According to HSE06, RuCs₂O₂Cl₄(100) surface (I4/mmm) (3.6 Å thick film) has a calculated band gap of 3.32 eV.

According to r²SCAN, a neutral Ge vacancy defect (next to 2 Ge, 4 Sc and 3 Y) in ScYGe₂ (Pmc2₁) (calculated in a cell of 32 atoms) has a mean outward shift of the defect site's first shell of neighbours of -0.020 Å and a largest shift of a host atom of 0.257 Å.

At the evGW@r2SCAN level, Al replacing Ga in Ga₂In₂P₃As (Fmm2) (on 1 of 8 sublattice sites) shows a calculated widest gap near the Fermi level of 1.477 eV and a calculated gap between filled and empty levels of 1.477 eV.

At the optPBE-vdW level, Ru₂Sc₃Mg (P4/mmm) (remark: doubtful: it includes the strain energy of another functional's geometry) shows a formation energy of -0.48 eV per atom.

According to PBEsol, Sc₅NO₅ (C2/m) has a volume of 11.4 Å³ per atom.

At the HISS+SOC level, Mo₂Ag₆O₇F₃Cl (P3m1) shows a calculated widest gap near the Fermi level of 3.832 eV and a calculated gap between filled and empty levels of 3.832 eV.

According to MS0, In substituting for Ni in CuAl2-type Ta2Ni (I4/mcm) (1 in 8) (remark: doubtful: it includes the strain energy of another functional's geometry) has a substitution energy of 2.28 eV.

According to r²SCAN, Mn replacing Ru in Ru₁₂W (Im3̄) (on 1 of 24 sublattice sites) has a lattice constant a of 7.173 Å, a mean distance from the doped site to its 11 nearest neighbours of 2.688 Å and a change in volume per atom of -0.041 %.

At the r2SCAN+D3(BJ)-ATM level, the (110) surface of NbRuCu (I4mm) (9.1 Å film) shows a work function of 4.62 eV.

According to MACE-MPA-0 (machine-learned potential), In₃Pd₂Mg₂ (C2/m) has a lowest optical phonon at the zone centre (negative if imaginary) of 38.06 cm⁻¹.

At the r2SCAN+rVV10 level, a neutral Ca self-interstitial in LaMg₄Ca₃ (P4/mmm) (calculated in a cell of 32 atoms) shows a density of states within about 0.4 eV of the Fermi level of 0.792 states/eV per atom.

According to r²SCAN, a (112̄0)-oriented surface of PtB (platinum monoboride) (P3̄m1) (4.6 Å thick film) has a mean distance to the nearest neighbour of 1.983 Å, a distance between the film's outermost nuclei of 3.027 Å and a shortest distance between two atoms of 1.946 Å.

According to MS0, a (101)-oriented slab of Ru₂LaSb₂ (thickness ≈ 8 Å, indices referred to the ordered cell, As substituted for the outermost Sb) has a density of states within about 0.2 eV of the Fermi level of 0.449 states/eV per atom, a spin polarisation near the Fermi level of -8.58 % and a largest spin moment on one atom of 0.610 μB.

At the MS-B86bl level, SnIn₂Au₃ (P2₁/m) (remark: doubtful: it includes the strain energy of another functional's geometry) shows a formation energy of -0.19 eV per atom.

At the r2SCAN+SOC level, CuIrLaCa (Amm2) (remark: doubtful: it includes the strain energy of another functional's geometry) shows a formation energy of -0.43 eV per atom.

At the PBEsol level, the (110) surface of TiVO4 (Pmma) (7.9 Å film) shows a mean distance to the nearest neighbour of 1.792 Å, a distance between the film's outermost nuclei of 7.154 Å and a shortest distance between two atoms of 1.697 Å.